{"compound": "intermetallic Ti₅AlPb₂(101) surface", "space_group": "#140", "system": "11.6 Å slab", "method": "r2SCAN", "work function [eV]": 3.85}
{"compound": "scandium copper silicide ScCu₂Si", "space_group": "#63", "system": "(001)-oriented surface, 6.3 Å slab", "method": "r2SCAN", "work function [eV]": 3.89}
{"compound": "molybdenum nickel boride MoNiB₂", "space_group": "#11", "system": "(010)-oriented surface, 9.1 Å slab", "method": "HSE06", "work function [eV]": 5.01}
{"compound": "AgBrCl", "space_group": "Cm", "system": "sheet, 3 layers", "method": "LDA", "remark": "doubtful", "work function [eV]": 6.49}
{"compound": "intermetallic TaPt₈(001) surface", "space_group": "#139", "system": "7.8 Å slab", "method": "r2SCAN", "work function [eV]": 5.32}
{"compound": "intermetallic TiPdZnAl(110) surface", "space_group": "#216", "system": "8.7 Å slab", "method": "optB86b-vdW", "work function [eV]": 4.64}
{"compound": "niobium ruthenium germanide NbRu₃Ge₂", "space_group": "#123", "system": "(110)-oriented surface, 8.5 Å slab", "method": "rev-vdW-DF2", "work function [eV]": 4.69}
{"compound": "ruthenium indium oxide RuInO₄", "space_group": "#13", "system": "(001)-oriented surface, 5.2 Å slab", "method": "PBEsol", "remark": "not the ground state", "work function [eV]": 5.41}
{"compound": "intermetallic UAl₃(111) surface", "space_group": "#221", "system": "4.9 Å slab", "method": "MS-PBEl", "remark": "not the ground state", "work function [eV]": 3.54}
{"compound": "intermetallic Ba₂Mg₆Sn₃(101̄0) surface", "space_group": "#189", "system": "22.7 Å slab", "method": "MVS", "work function [eV]": 3.05}
{"compound": "intermetallic Hf₂RhAu₃(110) surface", "space_group": "#99", "system": "7.4 Å slab", "method": "HSE06", "work function [eV]": 4.55}
{"compound": "intermetallic Co₃Ni(001) surface", "space_group": "#59", "system": "12.8 Å slab", "method": "r2SCAN", "work function [eV]": 4.78}
{"compound": "intermetallic CaPtZnAl₂(100) surface", "space_group": "#107", "system": "12.4 Å slab", "method": "mBEEF", "work function [eV]": 4.05}
{"compound": "copper aluminum germanide CuAlGe", "space_group": "#216", "system": "(110)-oriented surface, 4.1 Å slab", "method": "r2SCAN", "remark": "doubtful", "work function [eV]": 4.48}
{"compound": "intermetallic ZrAuGa", "system": "(112̄0)-cut slab, about 9 Å thick, with copper in place of the outermost gold", "method": "SOGGA", "work function [eV]": 4.16}
{"compound": "CaLaPd4Ge2", "space_group": "P-6m2", "system": "(11-20) surface, 4.3 Å film", "method": "HSE06", "work function [eV]": 3.44}